Computed values

- ordered Ba₀.₇₅Sr₀.₂₅Zn in P4/mmm, #123: r²SCAN spectral extent of optical hyperbolicity 0.00 eV, average interband ε₂ between 800 and 2500 nm 25
- cubic spinel CdCr₂O₄: r²SCAN + spin-orbit coupling spin magnetisation 0.87 T
- KNa₂YBr₆ in R3, #146: r²SCAN + spin-orbit coupling spin splitting of the valence band 0.00 meV, VB spin-splitting coefficient α 0.05 eV Å, conduction band spin-splitting energy 29 meV, conduction-band spin-splitting constant α 0.14 eV Å
- NaTl₂NpCl₈ in P2/m, #10: r²SCAN+rVV10 μ_Tl -0.12 Bohr magnetons, μ_Np 2.81 Bohr magnetons
- tetragonal double perovskite Sr₂CdWO₆: HSE calculated direct band gap 4.64 eV, calculated band gap with SOC 4.57 eV, calculated Eg^dir (with SOC) 4.57 eV
- Ca2Sn in Pnma, 119Sn Mössbauer spectrum: r²SCAN isomer shift (IS) at the Sn site relative to CaSnO₃ or SnO₂ 1.81 mm/s, QS(Sn) -0.19 mm/s, principal EFG component Vzz at the Sn site 2.20 ×10²¹ V/m², η of the EFG at Sn 0.49
- DyPtSb in F4̄3m, #216: r²SCAN (remark: 4f levels left out) E_above_hull 0.0 meV atom⁻¹, mass density 11.24 g cm⁻³, E_form (SOC) -1.361 eV atom⁻¹
- AgZn₂In₂ in P4/mbm, #127: r²SCAN ΔHf 0.07 eV atom⁻¹
- Rh₃PtSn in P1̄, #2: r²SCAN Sn 5p PDOS per atom integrated over occupied states 2.6, centroid of the occupied Sn 5p PDOS (EF = 0) -4.46 eV
- Y₂RuAuGa₄ in Amm2, #38: r²SCAN Y 4d PDOS at EF (states/eV/Y atom) 0.73, Ru 4d PDOS at EF (states/eV/Ru atom) 1.04, Au 5d PDOS at EF (states/eV/Au atom) 0.096, Ga 4s PDOS at EF (states/eV/Ga atom) 0.039, Ga 4p PDOS at EF (states/eV/Ga atom) 0.34
- Ta₆NbRh in Amm2, #38: r²SCAN shear modulus 79.1 GPa, Young modulus 211 GPa, Poisson's ratio σ 0.34, mass density 15.3 g cm⁻³, bulk modulus B 213 GPa, AU 0.02
- SrNi2Zn2 in I4/mmm: r²SCAN spectral extent of optical hyperbolicity 0.00 eV, average interband ε₂ between 800 and 2500 nm 29
- La8Au2Si in C2/m: r²SCAN C11 58.1 GPa, C12 17.4 GPa, C13 25.3 GPa, C22 59.1 GPa, C23 32.8 GPa, C33 56.1 GPa
- ScZr₃Sn in P1̄, #2: r²SCAN DOS at the Fermi level 0.74 per eV per atom
- MgZrCr in P4/nmm, #129: r²SCAN plasma frequency ωp 3.74 eV, root mean square (RMS) electron velocity on the Fermi surface 4.51 ×10⁵ m/s, product of electrical resistivity ρ and carrier mean free path λ 18.0 ×10⁻¹⁶ Ω m², lowest Drude plasma frequency 0.78 eV, largest principal value of ωp 4.55 eV, product of resistivity and electron mean free path along the most favourable axis 12.3 ×10⁻¹⁶ Ω m²
- WNiPt in Imm2, #44: r²SCAN average Bader volume of W 13.4 Å3, average Bader volume of Ni 11.0 Å3, average Bader volume of Pt 16.9 Å3